DFT results

monoclinic SnPb₃S₄(010) surface [C2/m], 8.3 Å film by r2SCAN => mean nearest-neighbor separation 2.687 Å, height difference between the highest and lowest nuclei in the film 6.627 Å, closest atom–atom distance 2.598 Å
orthorhombic Si₄C₃Ge(010) surface [Pmn2₁], 11.5 Å film by r2SCAN => mean nearest-neighbor separation 1.938 Å, height difference between the highest and lowest nuclei in the film 11.97 Å, closest atom–atom distance 1.832 Å
Ag2CuIn4 [C2/m], (001) surface, 10.5 Å film by r2SCAN => mean nearest-neighbor separation 2.678 Å, height difference between the highest and lowest nuclei in the film 8.680 Å, closest atom–atom distance 2.662 Å
tetragonal TiLaSb₂(100) surface [P4/nmm], 12.7 Å film by r2SCAN => mean nearest-neighbor separation 2.926 Å, height difference between the highest and lowest nuclei in the film 10.95 Å, closest atom–atom distance 2.665 Å
rhombohedral Mo₃Ta₄(0001) surface [R3̄m], 19.6 Å film by r2SCAN => mean nearest-neighbor separation 2.702 Å, height difference between the highest and lowest nuclei in the film 18.21 Å, closest atom–atom distance 2.540 Å
AgHg2InS4 [Cm], (010) surface, 8.2 Å film by r2SCAN => mean nearest-neighbor separation 2.439 Å, height difference between the highest and lowest nuclei in the film 6.712 Å, closest atom–atom distance 2.343 Å
trigonal GaInTe₂ [P3̄m1], two-dimensional structure, 2 layers by HSE06+D3 => mean nearest-neighbor separation 2.690 Å, geometric thickness (center to center of the outermost atoms) 14.13 Å, mean layer spacing 8.969 Å
tetragonal Zn₄AuPd₃(110) surface [P4/mmm], 6.1 Å film by r2SCAN => mean nearest-neighbor separation 2.617 Å, height difference between the highest and lowest nuclei in the film 4.286 Å, closest atom–atom distance 2.554 Å
monoclinic Ga₄Zn₂Ag₅(100) surface [C2/m], 9.2 Å film by r2SCAN => mean nearest-neighbor separation 2.692 Å, height difference between the highest and lowest nuclei in the film 8.431 Å, closest atom–atom distance 2.657 Å
trigonal NiCoMo(112̄0) surface [P3m1], 5.2 Å film by PBEsol => mean nearest-neighbor separation 2.387 Å, height difference between the highest and lowest nuclei in the film 3.702 Å, closest atom–atom distance 2.344 Å
trigonal WPtSrO₆(112̄0) surface [P312], 10.5 Å film by HSE06 => mean nearest-neighbor separation 1.913 Å, height difference between the highest and lowest nuclei in the film 10.25 Å, closest atom–atom distance 1.737 Å
CoAg [P3m1], (11-20) surface, 6.7 Å film by r2SCAN => mean nearest-neighbor separation 2.496 Å, height difference between the highest and lowest nuclei in the film 5.819 Å, closest atom–atom distance 2.275 Å
rhombohedral Zn₆NiIrBa₂(101̄0) surface [R3̄m], 7.6 Å film by r2SCAN => mean nearest-neighbor separation 2.527 Å, height difference between the highest and lowest nuclei in the film 7.381 Å, closest atom–atom distance 2.312 Å
tetragonal Ni₅Co(101) surface [P4/mmm], 11.9 Å film by r2SCAN => mean nearest-neighbor separation 2.405 Å, height difference between the highest and lowest nuclei in the film 10.95 Å, closest atom–atom distance 2.343 Å
AlBNP [P3m1], (11-20) surface, 7.9 Å film by HSE06 => mean nearest-neighbor separation 1.704 Å, height difference between the highest and lowest nuclei in the film 6.808 Å, closest atom–atom distance 1.406 Å
ZnNi₂Sc₂, (010) slab, about 8 Å thick (on the ordered crystal's own axes), with Pt for the outermost Ni by PBEsol => mean nearest-neighbor separation 2.454 Å, geometric thickness (center to center of the outermost atoms) 7.288 Å, minimum distance d_min from a substitution site to any atom in the rest of the slab 2.360 Å
monoclinic Mo₇V₅(100) surface [C2/m], 12.9 Å film by r2SCAN => mean nearest-neighbor separation 2.605 Å, height difference between the highest and lowest nuclei in the film 10.81 Å, closest atom–atom distance 2.540 Å
Au₄SrBa, (100) slab, about 7 Å thick ({11-20} on the underlying hexagonal axes), with Cu for the outermost Au by PBEsol => mean nearest-neighbor separation 2.705 Å, geometric thickness (center to center of the outermost atoms) 4.458 Å, minimum distance d_min from a substitution site to any atom in the rest of the slab 2.558 Å
rosiaite-type MnSb₂O₆(112̄0) surface, 5.2 Å film by r2SCAN (remark: doubtful: the cell's symmetry or starting geometry may have kept it from a lower structure) => mean nearest-neighbor separation 1.901 Å, height difference between the highest and lowest nuclei in the film 4.702 Å, closest atom–atom distance 1.772 Å
trigonal InPd₃Hf₂(101̄0) surface [P3̄m1], 8.0 Å film by r2SCAN => mean nearest-neighbor separation 2.706 Å, height difference between the highest and lowest nuclei in the film 6.473 Å, closest atom–atom distance 2.648 Å
cubic Sn₂Cu(111) surface [Fm3̄m], 7.4 Å film by r2SCAN => mean nearest-neighbor separation 2.746 Å, height difference between the highest and lowest nuclei in the film 5.738 Å, closest atom–atom distance 2.666 Å
tetragonal Ni₅Pd₂Fe(100) surface [I4/mmm], 9.1 Å film by PBEsol => mean nearest-neighbor separation 2.425 Å, height difference between the highest and lowest nuclei in the film 7.616 Å, closest atom–atom distance 2.351 Å
tetragonal AlMn(101) surface [P4/mmm], 10.7 Å film by PBEsol => mean nearest-neighbor separation 2.563 Å, height difference between the highest and lowest nuclei in the film 8.762 Å, closest atom–atom distance 2.547 Å
Co₃Cr, (0001) slab, about 8 Å thick, with Ni for the outermost Co by PBEsol (remark: doubtful) => mean nearest-neighbor separation 2.391 Å, geometric thickness (center to center of the outermost atoms) 5.896 Å, minimum distance d_min from a substitution site to any atom in the rest of the slab 2.408 Å
PtPb2 [I4/mcm], (100) surface, 13.9 Å film by r2SCAN => mean nearest-neighbor separation 2.839 Å, height difference between the highest and lowest nuclei in the film 12.92 Å, closest atom–atom distance 2.745 Å
Ir3Se2Te4 [C2/m], (100) surface, 9.7 Å film by r2SCAN => mean nearest-neighbor separation 2.542 Å, height difference between the highest and lowest nuclei in the film 8.368 Å, closest atom–atom distance 2.504 Å
tetragonal Fe₅Ta₄Sc(110) surface [P4/mmm], 8.6 Å film by PBEsol => mean nearest-neighbor separation 2.488 Å, height difference between the highest and lowest nuclei in the film 6.941 Å, closest atom–atom distance 2.343 Å
orthorhombic CrPdO₄(100) surface [Cmmm], 9.4 Å film by r2SCAN => mean nearest-neighbor separation 1.876 Å, height difference between the highest and lowest nuclei in the film 8.955 Å, closest atom–atom distance 1.690 Å
orthorhombic CuSbSe(010) surface [Pnma], 6.1 Å film by r2SCAN => mean nearest-neighbor separation 2.407 Å, height difference between the highest and lowest nuclei in the film 4.461 Å, closest atom–atom distance 2.282 Å
VPd2Au [R3m], (11-20) surface, 5.5 Å film by r2SCAN (remark: doubtful) => mean nearest-neighbor separation 2.577 Å, height difference between the highest and lowest nuclei in the film 4.124 Å, closest atom–atom distance 2.489 Å
hexagonal FeTaB₄(112̄0) surface [P6/mmm], 4.6 Å film by r2SCAN => mean nearest-neighbor separation 1.916 Å, height difference between the highest and lowest nuclei in the film 3.101 Å, closest atom–atom distance 1.729 Å
hexagonal SnIrLa(101̄0) surface [P6̄2m], 12.9 Å film by r2SCAN => mean nearest-neighbor separation 2.848 Å, height difference between the highest and lowest nuclei in the film 11.60 Å, closest atom–atom distance 2.689 Å